{"formula": "glassy Hf2Si2O5N2", "case": "reaction Hf-O + H2 → Hf-H + H-O of one molecule with one Hf-O bond, at one 1.96 Å bond picked for a low transition state, with the attacked Hf bonded to 4 O and 2 N, and the leaving O to 1 Si and 1 Hf at an angle of 131° to the bond", "xc": "PBE0-D3(BJ) on r2SCAN+rVV10 geometries", "remark": "a learned potential made the glass; the attacked bond doesn't fully break", "calculated gap of the cell at Γ (at the transition state) [eV]": 5.04, "calculated gap of the cell at Γ (in the product) [eV]": 5.08}
{"formula": "glassy Si4O5N2", "case": "reaction Si-N + HBr → Si-Br + H-N of one molecule with one Si-N bond, one representative 1.73 Å bond, attacked Si coordinated by 2 O and 2 N, leaving N by 3 Si at 107° and 129° to that bond", "xc": "r2SCAN+rVV10", "remark": "a learned potential made the glass", "calculated gap of the cell at Γ (before the molecule comes) [eV]": 4.91, "calculated gap of the cell at Γ (with the molecule beside it, before it reacts) [eV]": 4.90}
{"formula": "glassy CaMgSi2O6", "case": "reaction Mg-O + NH3 → Mg-NH2 + H-O of one molecule with one Mg-O bond, bond length 1.99 Å (representative site), attacked Mg bonded to 5 O, leaving O bonded to 1 Si, 1 Mg and 1 Ca, angles to the bond 101° and 114°", "xc": "PBE0-D3(BJ) on r2SCAN+rVV10 geometries", "remark": "a learned potential made the glass; the product is barely a minimum", "calculated gap of the cell at Γ (at the transition state) [eV]": 6.12, "calculated gap of the cell at Γ (in the product) [eV]": 5.96}
{"formula": "amorphous SrTiO3", "case": "reaction Ti-O + HCl → Ti-Cl + H-O of one molecule with one Ti-O bond, at one 1.8 Å bond picked for a low transition state, with the attacked Ti bonded to 5 O, and the leaving O to 2 Ti and 1 Sr at angles of 95° and 143° to the bond", "xc": "PBE0-D3(BJ) on r2SCAN+rVV10 geometries", "remark": "a learned potential made the glass", "calculated gap of the cell at Γ (before the molecule comes) [eV]": 5.50}
{"formula": "borophosphosilicate glass (BPSG) with 3 B and 2 P atoms per 14 Si atoms (Si28B6P4O75 cell)", "case": "reaction P-O + CH3OH → P-OCH3 + H-O of one molecule with one P-O bond, attack at P 4-fold coordinated by O, leaving O linked to 1 P and 1 Si with a 151° bond angle, one 1.57 Å bond chosen for low product energy", "xc": "PBE0-D3(BJ) on r2SCAN+rVV10 geometries", "remark": "the glass is a bond-switching model; the highest of 2 saddles; the H passes by way of another atom; a higher saddle may lie on the way", "calculated gap of the cell at Γ (at the transition state) [eV]": 6.66}
{"formula": "glassy La2Hf2O7", "case": "reaction La-O + NH3 → La-NH2 + H-O of one molecule with one La-O bond, one representative bond of length 2.57 Å between the attacked La (bound to 6 O) and the departing O (bound to 4 La, at 97°, 98° and 146° to the bond)", "xc": "r2SCAN+rVV10", "remark": "a learned potential made the glass; the attacked bond doesn't fully break; a higher saddle may lie on the way", "calculated gap of the cell at Γ (at the transition state) [eV]": 3.41}
{"formula": "glassy Ta3N5", "case": "reaction Ta-N + CH3OH → Ta-OCH3 + H-N of one molecule with one Ta-N bond, one scissile bond of 1.91 Å chosen for a low-energy product, 6 N around the attacked Ta, 3 Ta around the leaving N at 95° and 112° to the scissile bond", "xc": "r2SCAN+rVV10", "remark": "a learned potential made the glass; the molecule falls apart with no barrier; the attacked bond doesn't fully break", "calculated gap of the cell at Γ (in the product) [eV]": 1.53}
{"formula": "hydrogenated amorphous silicon carbon nitride (SiCN:H) with 21 at.% H (model composition Si46N32C26H28)", "case": "reaction Si-C + H2 → Si-H + H-C of one molecule with one Si-C bond, at a typical Si–C linkage of 1.9 Å, target Si bonded to 3 N and 1 C, leaving C to 1 H and 3 Si, with Si–C–X angles of 87°, 123° and 136°", "xc": "PBE0-D3(BJ) on r2SCAN+rVV10 geometries", "remark": "the glass is a bond-switching model; this glass's gap and easiest reactions may be those of defects", "calculated gap of the cell at Γ (before the molecule comes) [eV]": 4.64, "calculated gap of the cell at Γ (with the molecule beside it, before it reacts) [eV]": 4.64, "calculated gap of the cell at Γ (at the transition state) [eV]": 4.67, "calculated gap of the cell at Γ (in the product) [eV]": 4.71}
{"formula": "glassy GeSe", "case": "reaction Ge-Ge + H2S → Ge-SH + H-Ge of one molecule with one Ge-Ge bond, at one 2.5 Å bond picked for a low product and as typical, with the attacked Ge bonded to 3 Se and 1 Ge, and the leaving Ge to 4 Ge at angles of 82°, 107° and 112° to the bond", "xc": "PBE0-D3(BJ) on r2SCAN+rVV10 geometries", "remark": "a learned potential made the glass", "calculated gap of the cell at Γ (before the molecule comes) [eV]": 1.97, "calculated gap of the cell at Γ (with the molecule beside it, before it reacts) [eV]": 1.98, "calculated gap of the cell at Γ (at the transition state) [eV]": 1.82, "calculated gap of the cell at Γ (in the product) [eV]": 2.14}